Simulation summary

When F on the C site (F_C) in 3C-CSi (charge +2, 1 unpaired electron, no free-carrier scattering, 1e20 defects/cm³) is calculated with HSE06 (partly with r²SCAN force constants) + T-matrix and Boltzmann transport (remark: the same calculation in r2SCAN missed its lab check on dopants that give free carriers; the defect's scattering is probably a little low; leaves out scattering by the defect's spin or reorientation; may not be converged in the phonon mesh; from a small supercell, whose images affect the defect strongly; rough, as an atom is too loosely held to be harmonic), the thermal conductivity (lattice part, 200 K) is 222 W/(m K), the thermal conductivity (lattice part, 400 K) is 157 W/(m K) and the thermal conductivity (lattice part, 600 K) is 120 W/(m K).